At the PBEsol + harmonic transition-state theory on rescaled r²SCAN geometries and vibrations level, diffusion of interstitial bromine in tantalum carbide in Fm-3m (ground state Br on a C site with the C atom pushed out, 1 bar each of HBr and H2, dilute limit, no compound formation) (remark: not checked against measurements; the small cell strains the interstitial, raising its energy; the small cell strains the saddle, raising its energy; a lower path may have been missed) shows a common logarithm of the permeability coefficient in atoms per metre per second at 100 °C of -189.8, a common logarithm of the permeability coefficient in atoms per metre per second at 400 °C of -97.8 and a common logarithm of the permeability coefficient in atoms per metre per second at 800 °C of -55.0. According to RPBE + harmonic transition-state theory on rescaled r²SCAN geometries and vibrations, diffusion of interstitial sulfur in rhodium silicide in Pnma (migration through the Si site with S kicking out its occupant, in the [010] direction of maximum diffusivity, H2S/H2 atmosphere at 1 bar per gas, extrapolated from infinite dilution without compound formation) (remark: not checked against measurements) has a common logarithm of the permeability coefficient in atoms per metre per second at 100 °C of -48.6, a common logarithm of the permeability coefficient in atoms per metre per second at 400 °C of -18.2 and a common logarithm of the permeability coefficient in atoms per metre per second at 800 °C of -3.9.